Calculated properties

ZnCd<sub>4</sub>Mg<sub>3</sub>O<sub>8</sub> [Pmm2], neutral vacant cadmium site (Va<sub>Cd</sub>) (site 2 of 3), 32-atom cell
functional: r²SCAN
average outward displacement of the defect's nearest neighbors: 0.141 Å
greatest distance moved by any host atom: 0.174 Å

Al<sub>6</sub>ZnAg<sub>3</sub> [P-3m1], neutral aluminum on the silver site (Al<sub>Ag</sub>) (site 2 of 2), 40-atom cell
functional: r²SCAN
average outward displacement of the defect's nearest neighbors: 0.003 Å
greatest distance moved by any host atom: 0.051 Å

ordered Hg<sub>0.25</sub>Zn<sub>0.75</sub>S [Pm], neutral vacant sulfur site (Va<sub>S</sub>) (site 3 of 8), 32-atom cell
functional: r²SCAN
average outward displacement of the defect's nearest neighbors: -0.080 Å
greatest distance moved by any host atom: 0.682 Å

Li<sub>6</sub>PO<sub>5</sub>Br [F-43m], neutral vacant phosphorus site (Va<sub>P</sub>), 52-atom cell
functional: r²SCAN
average outward displacement of the defect's nearest neighbors: -0.119 Å
greatest distance moved by any host atom: 0.119 Å